Simulation summary

Bi5SbS4Te5 in P3m1; PET-OMat-S+D3(BJ) (machine-learned potential); heat of formation -0.29 eV atom⁻¹